The (100) surface of MnCoSn4 (space group I422) (9.6 Å film) was studied in PBEsol, where its magnetic moment equals 0.54 μB/atom.
Within r²SCAN+rVV10, tetragonal Co4 Ta1 Ti5 (space group #123) is found to have a magnetic moment of 0.35 μB/atom.
The (100) surface of Zr3Cr2N5 (space group C2/m) (4.4 Å film) was studied in PBEsol, where its magnetic moment equals 0.29 μB/atom.
The (10-10) surface of UNi2 (space group P63/mmc) (4.2 Å film) was studied in PBEsol, where its magnetic moment equals 0.78 μB/atom.
Within r²SCAN, the (010) face of orthorhombic Cu3 Ni1 Pt1 (space group #44) (5.3 Å thick layer) is found to have a magnetic moment of 0.13 μB/atom.
rhombohedral Fe1 Li1 O6 Ti2 (space group #146) was studied in PBEsol+SOC (remark: not the ground state), where its magnetic moment equals 0.50 μB/atom.
Within HSE06, cubic Ba2 Cr1 Nb1 O6 (space group #225) (remark: not the ground state) is found to have a magnetic moment of 0.30 μB/atom.
Within HSE03, the (100) face of monoclinic Fe2 Pd8 Sb1 (space group #12) (13.3 Å thick layer) is found to have a magnetic moment of 0.76 μB/atom.
The (100) surface of Rb2RuCl5Br (space group I4mm) (10.6 Å film) was studied in PBEsol, where its magnetic moment equals 0.22 μB/atom.
Within r²SCAN+rVV10, tetragonal Co3 Sc2 Zr1 (space group #123) is found to have a magnetic moment of 0.24 μB/atom.
Within HSE06, the (010) face of orthorhombic Co1 Fe3 Mn1 (space group #44) (3.5 Å thick layer) (remark: doubtful: the result may owe much to the strain of another method's geometry) is found to have a magnetic moment of 2.99 μB/atom.
Within HSE06, the (11-20) face of trigonal Ag1 Co3 Cu2 (space group #156) (6.4 Å thick layer) is found to have a magnetic moment of 1.00 μB/atom.
Within PBEsol, the (100) surface of Fe3Al4 (space group I4/mmm) (7.4 Å film) is found to have a magnetic moment of 0.68 μB/atom.
Within MS1, the (100) face of tetragonal Fe1 Pd4 Pt4 (space group #139) (8.2 Å thick layer) is found to have a magnetic moment of 0.68 μB/atom.
tetragonal Fe1 Ni1 Pd2 (space group #123) was studied in LDA, where its magnetic moment equals 1.11 μB/atom.
Within r²SCAN+rVV10, the (001) face of tetragonal Cr1 Ir4 (space group #87) (7.5 Å thick layer) is found to have a magnetic moment of 0.37 μB/atom.
Within r²SCAN, monoclinic Al1 O6 V3 (space group #8) is found to have a magnetic moment of 0.60 μB/atom.
Within v2-sregTM, monoclinic Fe2 Ni3 Pt2 (space group #12) is found to have a magnetic moment of 1.18 μB/atom.
cubic Al1 Co1 Hf1 Ir1 (space group #216) was studied in vdW-DF-cx, where its magnetic moment equals 0.24 μB/atom.
Within PBEsol+SOC, tetragonal B2 C1 Co2 Tm1 (space group #139) is found to have a magnetic moment of 0.32 μB/atom. In experiments on B2 C1 Co2 Tm1 (phase not stated), the saturation moment per atom is 0.75 μB (0.65 K, at 15 T).
Within r²SCAN+rVV10, the (110) surface of MgNbCo2 (space group Fm-3m) (4.2 Å film) is found to have a magnetic moment of 0.28 μB/atom.
cubic Ba1 Cr1 Nb1 O6 Sr1 (space group #216) was studied in r²SCAN-L (remark: not the ground state), where its magnetic moment equals 0.30 μB/atom.
Within HSE06, orthorhombic Al4 Cr1 Hf1 (space group #51) is found to have a magnetic moment of 0.32 μB/atom.
A (11-20) film of VTlF2 (about 10 Å thick (on the ordered crystal's own axes), with In for the outermost Tl) was studied in HSE06, where its magnetic moment equals 0.75 μB/atom.